VRuIr6 in P4/mmm, neutral Ir-on-Ru antisite, 32-atom cell by PBEsol -> density of states within about 0.4 eV of the Fermi energy 0.901 states/eV per atom
monoclinic RbK₃Au₂P₂ in Pm by PBEsol -> calculated largest energy gap near the Fermi level 0.807 eV, calculated electronic gap between occupied and empty levels 0.807 eV
trigonal Sr₂Ag₂PBi in P3m1, (11-20) facet, 9.3-Å-thick slab by HSE06 -> electron affinity χ 2.93 eV
monoclinic ordered Sn₀.₅Si₃.₅C in Cm, neutral silicon vacancy (VSi) (site 7 of 7), 30-atom supercell, referenced to the pure elements by optB86b-vdW (remark: doubtful: it includes the strain energy of another functional's geometry) -> formation energy 1.95 eV
trigonal Zn₂InSb₂ in P-3m1, (11-20) facet, 4.3-Å-thick slab by r2SCAN -> density of states within about 0.2 eV of the Fermi energy 0.348 states/eV per atom
cubic KRbU₂O₆ in Fm-3m by r2SCAN -> isotropic aggregate VP 5.825 km/s, vt (polycrystal) 3.209 km/s, Debye temperature from elastic wave velocities 421.9 K
tetragonal Hf₃Si₂ in P4/mbm by HSEsol -> density of states within about 0.4 eV of the Fermi energy 0.514 states/eV per atom
Ti2ZnN in P63/mmc, Ru substituting for Zn, 1 in 8 by r2SCAN+SOC -> density of states within about 0.4 eV of the Fermi energy 0.572 states/eV per atom
Ir2HgO6 in P-31m, neutral Hg-on-Ir antisite, 27-atom cell by r2SCAN (remark: doubtful) -> average outward movement of the atoms coordinating the defect site 0.268 angstrom, maximum host-atom displacement Δr_max 0.274 angstrom
orthorhombic PbO₂ in Pnma, sodium on the lead site (NaPb), 1/8 substitution by LDA -> density of states within about 0.4 eV of the Fermi energy 0.925 states/eV per atom
Ag2CO3 in P21/m, Ru substituting for Ag, 1 in 12 by r2SCAN -> total magnetic moment per cell 3 μB
cubic BaBi₃ in Pm-3m, (111) facet, 5.8-Å-thick slab by PBEsol (remark: doubtful) -> density of states within about 0.2 eV of the Fermi energy 0.498 states/eV per atom
In7N3P3As in Cm, Zn substituting for In (site 3 of 7), 1 in 14 by HSE06 -> substitutional energy 0.48 eV
cubic Ti₃Si in Pm-3n by LDA (remark: doubtful: it includes the strain energy of another functional's geometry) -> formation enthalpy -0.50 eV per atom
monoclinic Tl₂PbZrS₄ in C2/c, neutral antisite thallium on the zirconium sublattice (TlZr), 32-atom supercell by r2SCAN -> average outward movement of the atoms coordinating the defect site 0.155 angstrom, maximum host-atom displacement Δr_max 0.229 angstrom
tetragonal Rh₂PdAl₃ in P4/mmm, gold on the palladium site (AuPd), 1/4 substitution by LDA -> density of states within about 0.4 eV of the Fermi energy 0.321 states/eV per atom
SnSTe in Imma, neutral Sn vacancy (6-fold site), 36-atom cell by PBEsol -> density of states within about 0.4 eV of the Fermi energy 0.333 states/eV per atom
tetragonal FeCo₄ in I4/m, (110) facet, 8.8-Å-thick slab by PBEsol+DMFT -> calculated band gap Eg 0.00 eV
Sb4STe5 in Pm by rVV10 -> formation enthalpy -0.14 eV per atom
monoclinic PtPdZn₄ in C2/m, (100) facet, 16.2-Å-thick slab by r2SCAN -> mean distance to the closest neighbouring atom 2.645 angstrom, vertical distance between the film's topmost and bottommost nuclei 14.76 angstrom, minimum atomic pair distance r_min 2.607 angstrom
hexagonal Sc₃RhIn₃Sn₂ in P-62m, (10-10) facet, 12.7-Å-thick slab by HSE06 -> calculated band gap Eg 0.00 eV
cubic RhPt₃ in Pm-3m, (111) facet, 6.7-Å-thick slab by r2SCAN+SOC (remark: doubtful: it includes the strain energy of another functional's geometry) -> γ_surf 1.85 J/m2
triclinic Ba₃Ag₈Ga₃ in P-1, neutral barium vacancy (VBa) (18-fold site), 28-atom supercell, referenced to the pure elements by PBEsol -> formation energy 2.36 eV
alpha-cristobalite SiO2 in P41212, Be substituting for Si, 1 in 8 by r2SCAN -> substitutional energy 6.62 eV
hexagonal Ti₂Al in P-62m, (10-10) facet, 13.0-Å-thick slab by PBEsol -> E_vac − EF 3.45 eV
cubic IrCoCuSi in F-43m, neutral antisite copper on the iridium sublattice (CuIr), 32-atom supercell by HSE06 -> density of states within about 0.4 eV of the Fermi energy 0.282 states/eV per atom
tetragonal Pt₈In in I4/mmm by HSE06 -> density of states within about 0.4 eV of the Fermi energy 0.731 states/eV per atom
Zr₃Se₄Te₂, sulfur on the tellurium site (STe) in a sheet, x_S = 10% by HSE06 -> electron affinity χ 4.88 eV
NbPdSi in Pnma, V substituting for Nb, 12.5% V by PBEsol -> density of states within about 0.4 eV of the Fermi energy 0.604 states/eV per atom
Nb2WSi6 in C222 by mBEEF -> density of states within about 0.4 eV of the Fermi energy 0.292 states/eV per atom
monoclinic HfV₃Co₄Si₄ in Pm by PBEsol -> mean atomic volume 12.3 Å³ per atom
orthorhombic Pd₅Cu₂Sb in Fmmm, lead on the antimony site (PbSb), 1/4 substitution by PBEsol -> substitutional energy 0.93 eV